r2SCAN meta-GGA predicts that 1.5×10²¹ cm⁻³ As-doped Si₃Ge (P-4m2 host, Si-site dopant fraction 4.17%) (ordered alloy, periodic array of neutral dopants, site beside 2 Si and 2 Ge, at the undoped r2SCAN lattice, site symmetry mm2) (remark: the same calculation in HSE06 missed its lab check; another form is close in energy, and other methods may prefer it) has a relative SOC correction to m_opt for the undoped host with rigid bands at the same electron concentration n of 0.0 %.
PBEsol + Boltzmann transport gives fcc-Rh(100) + 1 S adatom/cell (116 Å² surface cell) (remark: the same calculation in r2SCAN missed its lab check) a drift-momentum loss fraction 1 − p on electron scattering (specular = 0) of 0.559, a one surface's contribution to (ρ − ρ_0)d in a thick film of 3.75 μΩ cm nm, a non-specular (diffuse) scattering cross section per defect of 20.6 Å² and a Δ(ρt)/n_d with n_d in nm⁻² (clean surface as reference) of 1.38 μΩ cm nm.
r2SCAN ΔSCF predicts that a Zn atom (neighbours O at 1.93, 1.94 and 2.02 Å; H at 1.56 Å; nearest metal Zn at 2.75 Å; 1.56 Å from the defect) at an O vacancy holding one H (charge -1; as H on metal; the missing O was bonded to 3 In and 1 Zn; nearest metals In at 1.8 Å, In at 2.0 Å, Zn at 2.1 Å, In at 3.2 Å and In at 3.4 Å) in amorphous In-Zn mixed oxide with a molar In-to-Zn ratio of 2:1 (remark: not checked against measurements; a learned potential made the glass; it may ionize in a larger cell; metals trap two of the electrons, and in HSE06 such forms are almost never as stable as charge +1; includes a lasting rearrangement of the glass; without the cell's charged background, about 0.2 eV higher per unit of positive charge) has a core-electron binding energy shift ΔCEBE of Zn 2p from the Zn mean in the defect-free film of 0.31 eV.
rev-vdW-DF2 on r2SCAN+rVV10 geometries predicts that one CO molecule in densified amorphous SiO₂ network (at one cell's bottleneck, in a ring of 9 Si and 9 O atoms, centred 2.12 Å from the nearest atom of the undisturbed glass, closest contact C to O 2.38 Å) (remark: not checked against measurements; the glass is a bond-switching model) has a gas permeation barrier, taken as the maximum insertion energy along the easiest path through the glass with respect to the free gas of 1.98 eV and an activation energy for diffusion, from the most stable site to the top of the easiest path through the glass of 1.91 eV.
HSE06 hybrid DFT gives chlorine interstitial (Cl_i) in amorphous In-Ga oxide with In:Ga = 1:1 (at a site where it rests at charge -1 as a chloride ion, with Cl bonded to In at 2.63 Å, In at 2.67 Å, Ga at 2.70 Å, Fermi level at the conduction band minimum, against ½Cl2) (remark: a learned potential made the glass; not checked against measurements; one site in one model) a defect formation energy E^f[X^q] for q = -1 of -0.79 eV.
ωB97X-D3(BJ) predicts that gaseous In(CH2Ph)Cl2⁻ (doublet, anion of: (benzyl)dichloroindium) has a Hirshfeld spin density on each chlorine atom of 0.07.
r2SCAN+rVV10 with HSE06 band edges predicts that an interstitial Ru atom in AlSb (aluminum antimonide) (in the growth that favours it most, with chemical potentials relative to the elements of -1.3 eV for Ru) (remark: a lower state may be missing; not checked against measurements) has a defect formation energy E^f for a mid-gap Fermi level of 3.16 eV.
r2SCAN + Boltzmann transport with electron-phonon scattering predicts that YAu₂ [#139] (remark: this method missed its lab check on Hall coefficients for a constant mean free path; the functionals disagree on the Hall coefficient's sign) has an ordinary R_H (B ∥ a, B → 0, 295 K) of -0.989 ×10⁻¹⁰ m³/C, a R_H (ordinary, B → 0, B ∥ c, T = 295 K, negative if electron-like) of 2.55 ×10⁻¹⁰ m³/C and a directionally averaged low-field Hall coefficient R_0 at T = 295 K of 0.189 ×10⁻¹⁰ m³/C.
r2SCAN on r2SCAN+rVV10 geometries predicts that a surface In atom (bonded to 4 O, and to 2 F of the adsorbate; 1.3 Å below the adsorbate-free surface's top heavy atom) beside intact adsorbed MoF6 on a-InGaZnO₄ functionalized with OH at 6.9 groups/nm² (coverage 0.86 per nm²) (remark: one small patch, and a learned potential made the glass; the surface is metastable, as it has a lower form; at best metastable, as a reacted form is lower; a bond of the surface opens) has an atoms-in-molecules (AIM) charge on In in the ground state of 2.02 e and a Bader charge on In in the core-hole state, including the charge of the hole of 2.48 e.
vdW-DF2 gives N2H4 adsorbed on bare θ-TaN(0001), ending in Ta (coverage 1.12 per nm², intact) (remark: the surface is metastable, as it has a lower form; at best metastable, as a reacted form is lower in r2SCAN+rVV10) a length of the shortest adsorbate-to-surface N-Ta bond of 2.38 Å.
PBEsol (partly with r2SCAN force constants) + T-matrix and Boltzmann transport predicts that a substitutional B dopant in diamond (carbon) (neutral, 1 unpaired electron) (remark: the same calculation in r2SCAN missed its lab check; leaves out scattering by the defect's spin or reorientation; the change in the bonds probably reaches beyond the atoms calculated; rough, as its electronic state depends on the k-points; the force constants are rough; sensitive to a small gap between the defect's levels) has a defect concentration n_d that lowers κ_L by 10% at 300 K of 8.2e+18 cm^-3 and a defect concentration n_d that lowers κ_L by 50% at 300 K of 1.3e+20 cm^-3.
r2SCAN+rVV10//PBE0-D3(BJ) gives the gas-phase reaction RhO2 → RhO + O (remark: not checked against measurements) a reaction enthalpy Δ_rH at T = 298 K of 453.9 kJ/mol.
HSE06 hybrid DFT gives wurtzite AlN co-doped with Mg (4.17% of cation sites) and Si (4.17% of cation sites) (stress-free, one quasi-random Al44Mg2Si2N48 cell) (remark: not checked against measurements) a lattice parameter a of 3.107 Å and a unit-cell parameter c of 4.972 Å.
ωB97M-V//ωB97X-D3(BJ) gives the gas-phase dissociation TiCl3(NC4H8)⁻ → TiCl2(NC4H8)⁻ + Cl (ligand: pyrrolidino) (remark: not checked against measurements) a D(0 K) of 4.99 eV.
RPBE on r2SCAN+rVV10 geometries predicts that FE PbTiO₃ (tetragonal, P4mm, (001) orientation) between the Ir-terminated faces of two IrAl(001) electrodes shorted together (17 cation planes thick, ending in TiO2, CsCl-type IrAl strained to fit the film, abrupt single-domain model) (remark: the same calculation in r2SCAN+rVV10 missed its lab check; the electrode is strained by up to 8.3%; carriers spilled into the film in r2SCAN+rVV10, so barriers and fields reflect a pinned band edge, not the interface; includes any change in the interface's bonding) has an electron barrier change ΔΦ_n upon polarization switching (away from the electrode minus toward it) of 0.81 eV.
rev-vdW-DF2 gives Al–Cl bond cleavage in Al(N(CH₃)₂)2Cl* to give Al(N(CH₃)₂)2* and Cl* on the Al-terminated (100) surface of RuAl (remark: this method puts whole depositions too far uphill) a reaction energy for separately adsorbed reactants and products of 0.55 eV.